At the r2SCAN level, a Ga atom (neighbours O at 1.85 and 1.89 Å; H at 1.55 Å; nearest metal Zn at 2.69 Å; 1.55 Å from the defect) at an O vacancy holding one H (charge 0; as H on metal; the missing O was bonded to 1 In, 1 Ga and 1 Zn; nearest metals Ga at 1.6 Å, In at 1.8 Å, Ga at 2.6 Å, Ga at 3.5 Å and Ga at 3.6 Å) in amorphous InGaZnO<sub>4</sub> (remark: a learned potential made the glass; the structure isn't a minimum in HSE06; this form is never the stable one in HSE06) shows a s-channel spin population in the atom's projector augmented-wave sphere of 0.003 electrons, a p-orbital spin population in the atom's PAW sphere of 0.122 electrons and a local d spin magnetization in the PAW sphere of 0.016 electrons.
According to r2SCAN, an In atom (neighbours O at 2.08, 2.08, 2.12, 2.14 and 2.18 Å; nearest metal Zn at 3.09 Å; 4.63 Å from the defect) at an O vacancy (charge +1; the missing O was bonded to 3 In; nearest metals In at 2.0 Å, In at 2.1 Å, In at 2.9 Å, In at 3.2 Å and In at 3.7 Å) in amorphous indium zinc oxide with an atomic In:Zn ratio of 2:1 (remark: a learned potential made the glass; it may ionize in a larger cell; this form is never the stable one in HSE06) has a s-channel spin population in the atom's projector augmented-wave sphere of 0.004 electrons, a p-orbital spin population in the atom's PAW sphere of 0.002 electrons and a local d spin magnetization in the PAW sphere of 0.000 electrons.
According to LAK on r2SCAN geometries, a Zn atom (neighbours O at 1.91, 2.00, 2.10 and 2.11 Å; H at 1.80 Å; nearest metal In at 3.05 Å; 1.8 Å from the defect) at interstitial H (charge 0; as H on metal; nearest metals Zn at 1.7 Å, Zn at 1.8 Å, Zn at 2.5 Å, Zn at 3.1 Å and In at 3.3 Å) in amorphous indium zinc oxide with an atomic In:Zn ratio of 1:2 (remark: a learned potential made the glass; the structure isn't a minimum in HSE06; this form is never the stable one in HSE06) has a s-channel spin population in the atom's projector augmented-wave sphere of -0.008 electrons, a p-orbital spin population in the atom's PAW sphere of -0.006 electrons and a local d spin magnetization in the PAW sphere of 0.067 electrons.
At the r2SCAN level, a Zn atom (neighbours O at 1.93, 1.96 and 1.97 Å; H at 1.80 Å; nearest metal Zn at 2.88 Å; 1.8 Å from the defect) at an O vacancy holding two H (charge +1; as two H on metals; the missing O was bonded to 1 In and 3 Zn; nearest metals Zn at 1.8 Å, Zn at 1.9 Å, Zn at 2.1 Å, In at 2.6 Å and Ga at 3.2 Å) in amorphous multicomponent oxide with In, Ga and Zn cations in a mole ratio of 1:1:4 (remark: a learned potential made the glass; this form is never the stable one in HSE06) shows a s-channel spin population in the atom's projector augmented-wave sphere of 0.004 electrons, a p-orbital spin population in the atom's PAW sphere of 0.015 electrons and a local d spin magnetization in the PAW sphere of 0.018 electrons.
At the r2SCAN level, an O atom (neighbours Zn at 1.97 Å (which has 4 O), Zn at 2.02 Å (5 O), In at 2.13 Å (3 O), Ga at 2.13 Å (5 O); 3.03 Å from the defect) at an O vacancy (charge +1; the missing O was bonded to 1 In, 2 Ga and 1 Zn; nearest metals In at 1.8 Å, Ga at 2.1 Å, Zn at 2.1 Å, Ga at 2.2 Å and In at 3.8 Å) in amorphous multicomponent oxide with In, Ga and Zn cations in a mole ratio of 3:1:2 (remark: a learned potential made the glass; it may ionize in a larger cell; this form is never the stable one in HSE06) shows a s-channel spin population in the atom's projector augmented-wave sphere of 0.005 electrons and a p-orbital spin population in the atom's PAW sphere of 0.049 electrons.
At the r2SCAN level, an In atom (neighbours O at 2.14, 2.24, 2.25, 2.28, 2.28 and 2.30 Å; nearest metal In at 3.33 Å; 5.19 Å from the defect) at an O vacancy holding one H (charge 0; as H on metal; the missing O was bonded to 2 Ga and 1 Zn; nearest metals Ga at 1.8 Å, Ga at 1.9 Å, Zn at 2.6 Å, Ga at 3.5 Å and Zn at 3.6 Å) in amorphous multicomponent oxide with In, Ga and Zn cations in a mole ratio of 1:3:2 (remark: a learned potential made the glass; this form is never the stable one in HSE06) shows a s-channel spin population in the atom's projector augmented-wave sphere of 0.002 electrons, a p-orbital spin population in the atom's PAW sphere of 0.000 electrons and a local d spin magnetization in the PAW sphere of 0.000 electrons.
According to r2SCAN, an In atom (neighbours O at 2.01, 2.07, 2.08 and 2.09 Å; nearest metal Zn at 3.07 Å; 2.09 Å from the defect) at an O vacancy (charge +1; the missing O was bonded to 2 In and 1 Zn; nearest metals In at 2.0 Å, In at 2.1 Å, Zn at 2.3 Å, Zn at 2.9 Å and Ga at 3.6 Å) in amorphous In-Ga-Zn oxide (In:Ga:Zn = 2:1:2) (remark: a learned potential made the glass; it may ionize in a larger cell; this form is never the stable one in HSE06) has a s-channel spin population in the atom's projector augmented-wave sphere of 0.023 electrons, a p-orbital spin population in the atom's PAW sphere of 0.019 electrons and a local d spin magnetization in the PAW sphere of 0.008 electrons.
According to r2SCAN, a Ga atom (neighbours O at 1.87, 1.88 and 1.97 Å; nearest metal Ga at 2.63 Å; 1.12 Å from the defect) with the most spin in its sphere at an O vacancy (charge +1; the missing O was bonded to 2 Ga and 1 Zn; nearest metals Ga at 1.1 Å, Ga at 2.1 Å, Zn at 2.4 Å, Zn at 3.1 Å and Zn at 3.6 Å) in amorphous multicomponent oxide with In, Ga and Zn cations in a mole ratio of 1:3:6 (remark: a learned potential made the glass; this form is never the stable one in HSE06) has a s-channel spin population in the atom's projector augmented-wave sphere of 0.049 electrons, a p-orbital spin population in the atom's PAW sphere of 0.082 electrons and a local d spin magnetization in the PAW sphere of 0.020 electrons.
According to HSE06 on r2SCAN geometries, a Ga atom (neighbours O at 1.79, 1.83 and 1.89 Å; H at 1.65 Å; nearest metal Ga at 3.17 Å; 1.65 Å from the defect) at an O vacancy holding one H (charge 0; as H on metal; the missing O was bonded to 2 Ga and 1 Zn; nearest metals Ga at 1.7 Å, Ga at 2.0 Å, Zn at 2.2 Å, Ga at 3.3 Å and Ga at 3.3 Å) in amorphous multicomponent oxide with In, Ga and Zn cations in a mole ratio of 1:4:1 (remark: a learned potential made the glass; it may ionize in a larger cell; this form is never the stable one in HSE06) has a s-channel spin population in the atom's projector augmented-wave sphere of 0.038 electrons, a p-orbital spin population in the atom's PAW sphere of 0.054 electrons and a local d spin magnetization in the PAW sphere of 0.009 electrons.
At the HSE06 on r2SCAN geometries level, an O atom (neighbours Ga at 1.88 Å (which has 4 O), Zn at 2.08 Å (4 O), Ga at 2.10 Å (4 O), Ga at 2.15 Å (6 O); 2.76 Å from the defect) at an O vacancy (charge +1; the missing O was bonded to 3 Ga and 1 Zn; nearest metals Ga at 1.6 Å, Ga at 1.9 Å, Zn at 2.6 Å, Ga at 2.8 Å and Ga at 3.6 Å) in amorphous gallium zinc oxide with an atomic Ga:Zn ratio of 5:1 (remark: a learned potential made the glass; this form is never the stable one in HSE06) shows a s-channel spin population in the atom's projector augmented-wave sphere of 0.004 electrons and a p-orbital spin population in the atom's PAW sphere of 0.046 electrons.
At the HSE06 on r2SCAN geometries level, a Ga atom (neighbours O at 1.84, 1.88, 1.93 and 1.95 Å; nearest metal In at 2.97 Å; 1.8 Å from the defect) at an O vacancy (charge +1; the missing O was bonded to 1 In, 2 Ga and 1 Zn; nearest metals Ga at 1.8 Å, Ga at 1.9 Å, In at 2.2 Å, Zn at 2.2 Å and In at 3.7 Å) in amorphous multicomponent oxide with In, Ga and Zn cations in a mole ratio of 2:1:1 (remark: a learned potential made the glass; this form is never the stable one in HSE06) shows a s-channel spin population in the atom's projector augmented-wave sphere of 0.018 electrons, a p-orbital spin population in the atom's PAW sphere of 0.025 electrons and a local d spin magnetization in the PAW sphere of 0.014 electrons.
According to LAK on r2SCAN geometries, an In atom (neighbours O at 2.04, 2.08, 2.10, 2.18 and 2.19 Å; nearest metal Ga at 2.99 Å; 4.67 Å from the defect) at an O vacancy holding one H (charge 0; as H on metal; the missing O was bonded to 1 In and 2 Ga; nearest metals Ga at 1.8 Å, Ga at 2.0 Å, In at 2.1 Å, Ga at 3.6 Å and Ga at 3.6 Å) in amorphous indium gallium oxide with an atomic In:Ga ratio of 1:5 (remark: a learned potential made the glass; it may ionize in a larger cell; this form is never the stable one in HSE06) has a s-channel spin population in the atom's projector augmented-wave sphere of 0.006 electrons, a p-orbital spin population in the atom's PAW sphere of -0.001 electrons and a local d spin magnetization in the PAW sphere of 0.000 electrons.
According to r2SCAN, an In atom (neighbours O at 2.03, 2.14, 2.18, 2.23, 2.26 and 2.55 Å; nearest metal Ga at 2.86 Å; 4.3 Å from the defect) at an O vacancy (charge +1; the missing O was bonded to 2 Ga and 1 Zn; nearest metals Ga at 1.5 Å, Ga at 1.8 Å, Zn at 2.0 Å, In at 3.2 Å and Zn at 3.2 Å) in amorphous In-Ga-Zn oxide (In:Ga:Zn = 1:1:2) (remark: a learned potential made the glass; the structure isn't a minimum in HSE06; this form is never the stable one in HSE06) has a s-channel spin population in the atom's projector augmented-wave sphere of 0.002 electrons, a p-orbital spin population in the atom's PAW sphere of 0.000 electrons and a local d spin magnetization in the PAW sphere of 0.001 electrons.
At the HSE06 on r2SCAN geometries level, an H atom (neighbours Ga at 2.11 Å (which has 4 O); nearest O at 2.28 and 2.28 Å) with the most spin in its sphere at interstitial H (charge 0; as H on metal; nearest metals Ga at 2.1 Å, Ga at 2.5 Å, In at 2.5 Å, Ga at 2.6 Å and Ga at 3.1 Å) in amorphous indium gallium oxide with an atomic In:Ga ratio of 1:2 (remark: a learned potential made the glass; this form is never the stable one in HSE06) shows a s-channel spin population in the atom's projector augmented-wave sphere of 0.329 electrons.
At the LAK on r2SCAN geometries level, an O atom (neighbours In at 2.05 Å (which has 5 O), In at 2.20 Å (5 O), In at 2.23 Å (6 O); 2.36 Å from the defect) at an O vacancy (charge +1; the missing O was bonded to 3 In; nearest metals In at 1.9 Å, In at 2.0 Å, In at 2.1 Å, In at 3.5 Å and In at 3.8 Å) in amorphous indium zinc oxide with an atomic In:Zn ratio of 5:1 (remark: a learned potential made the glass; it may ionize in a larger cell; this form is never the stable one in HSE06) shows a s-channel spin population in the atom's projector augmented-wave sphere of 0.006 electrons and a p-orbital spin population in the atom's PAW sphere of 0.038 electrons.
According to HSE06 on r2SCAN geometries, a Zn atom (neighbours O at 1.96, 1.96 and 1.99 Å; nearest metal Zn at 2.95 Å; 1.91 Å from the defect) with the most spin in its sphere at an O vacancy (charge +1; the missing O was bonded to 2 Ga and 1 Zn; nearest metals Zn at 1.9 Å, Ga at 2.1 Å, Ga at 2.3 Å, Ga at 3.2 Å and Zn at 3.2 Å) in amorphous gallium zinc oxide with an atomic Ga:Zn ratio of 1:1 (remark: a learned potential made the glass; it may ionize in a larger cell; this form is never the stable one in HSE06) has a s-channel spin population in the atom's projector augmented-wave sphere of 0.098 electrons, a p-orbital spin population in the atom's PAW sphere of 0.055 electrons and a local d spin magnetization in the PAW sphere of -0.003 electrons.
At the LAK on r2SCAN geometries level, a Zn atom (neighbours O at 1.95, 1.95, 1.96 and 1.97 Å; H at 1.94 Å; nearest metal Ga at 3.07 Å; 1.94 Å from the defect) at interstitial H (charge 0; as H on metal; nearest metals Zn at 1.9 Å, Ga at 2.7 Å, Ga at 3.0 Å, Ga at 3.2 Å and Zn at 3.4 Å) in amorphous In-Ga-Zn oxide (In:Ga:Zn = 1:2:1) (remark: a learned potential made the glass; the structure isn't a minimum in HSE06; this form is never the stable one in HSE06) shows a s-channel spin population in the atom's projector augmented-wave sphere of -0.010 electrons, a p-orbital spin population in the atom's PAW sphere of -0.006 electrons and a local d spin magnetization in the PAW sphere of 0.047 electrons.
According to r2SCAN, an O atom (neighbours Ga at 1.86 Å (which has 4 O), Zn at 2.14 Å (5 O), In at 2.24 Å (5 O), In at 2.27 Å (5 O); 3.03 Å from the defect) at an O vacancy (charge +1; the missing O was bonded to 3 In; nearest metals In at 1.8 Å, In at 2.3 Å, In at 2.7 Å, In at 3.8 Å and In at 3.9 Å) in amorphous multicomponent oxide with In, Ga and Zn cations in a mole ratio of 4:1:1 (remark: a learned potential made the glass; it may ionize in a larger cell; this form is never the stable one in HSE06) has a s-channel spin population in the atom's projector augmented-wave sphere of 0.009 electrons and a p-orbital spin population in the atom's PAW sphere of 0.052 electrons.
According to LAK on r2SCAN geometries, an O atom (neighbours Ga at 1.85 Å (which has 4 O), Zn at 1.92 Å (4 O), In at 2.08 Å (4 O); 3.16 Å from the defect) at an O vacancy holding one H (charge 0; as H on metal; the missing O was bonded to 1 In and 2 Ga; nearest metals Ga at 1.9 Å, In at 1.9 Å, Ga at 2.1 Å, Ga at 3.1 Å and Ga at 3.6 Å) in amorphous multicomponent oxide with In, Ga and Zn cations in a mole ratio of 2:3:1 (remark: a learned potential made the glass; this form is never the stable one in HSE06) has a s-channel spin population in the atom's projector augmented-wave sphere of 0.006 electrons and a p-orbital spin population in the atom's PAW sphere of 0.045 electrons.
According to r2SCAN, an O atom (neighbours Ga at 1.86 Å (which has 3 O), Zn at 1.98 Å (4 O), Zn at 2.08 Å (4 O), Zn at 2.17 Å (4 O); 3.55 Å from the defect) at an O vacancy holding one H (charge 0; as H on metal; the missing O was bonded to 4 Zn; nearest metals Zn at 1.7 Å, Zn at 2.0 Å, Zn at 2.3 Å, Zn at 2.7 Å and Zn at 3.2 Å) in amorphous gallium zinc oxide with an atomic Ga:Zn ratio of 1:2 (remark: a learned potential made the glass; it may ionize in a larger cell; this form is never the stable one in HSE06) has a s-channel spin population in the atom's projector augmented-wave sphere of 0.006 electrons and a p-orbital spin population in the atom's PAW sphere of 0.059 electrons.
At the r2SCAN level, an O atom (neighbours Ga at 1.89 Å (which has 4 O), Ga at 1.91 Å (4 O), Ga at 1.96 Å (4 O); 1.65 Å from the defect) at an O vacancy (charge +1; the missing O was bonded to 3 Ga; nearest metals Ga at 1.6 Å, Ga at 1.8 Å, Ga at 1.9 Å, Ga at 3.3 Å and Zn at 3.5 Å) in amorphous gallium zinc oxide with an atomic Ga:Zn ratio of 2:1 (remark: a learned potential made the glass; it may ionize in a larger cell; this form is never the stable one in HSE06) shows a s-channel spin population in the atom's projector augmented-wave sphere of 0.015 electrons and a p-orbital spin population in the atom's PAW sphere of 0.043 electrons.
At the HSE06 on r2SCAN geometries level, a Zn atom (neighbours O at 1.92, 1.97, 2.05 and 2.08 Å; nearest metal Zn at 2.87 Å; 4.37 Å from the defect) at an O vacancy (charge +1; the missing O was bonded to 4 Zn; nearest metals Zn at 2.0 Å, Zn at 2.0 Å, Zn at 2.1 Å, Zn at 2.2 Å and Zn at 2.8 Å) in amorphous gallium zinc oxide with an atomic Ga:Zn ratio of 1:5 (remark: a learned potential made the glass; it may ionize in a larger cell; this form is never the stable one in HSE06) shows a s-channel spin population in the atom's projector augmented-wave sphere of 0.005 electrons, a p-orbital spin population in the atom's PAW sphere of 0.002 electrons and a local d spin magnetization in the PAW sphere of 0.000 electrons.